Computed values

Formula, Space group, Functional, Result
tetragonal BaMnBiF, "P4/nmm, #129", DFT-r2SCAN, largest atomic moment 4.29 μB; magnetisation 0.00 T; lead of parallel spins over the best other order -283 meV per magnetic atom
monoclinic Mn2Cr3O12, "P2_1/c, #14", r2SCAN+U, largest atomic moment 3.23 μB; magnetisation 0.00 T; lead of parallel spins over the best other order -4 meV per magnetic atom
tetragonal Zr2Co, "I4/mcm, #140", DFT-r2SCAN, largest atomic moment 0.87 μB; magnetisation 0.00 T; size of the spin polarisation at Fermi level 0.00 %; lead of parallel spins over the best other order -20 meV per magnetic atom
spinel CdFe2O4, Fd-3m, DFT-r2SCAN, largest atomic moment 3.91 μB; magnetisation 0.00 T; lead of parallel spins over the best other order -56 meV per magnetic atom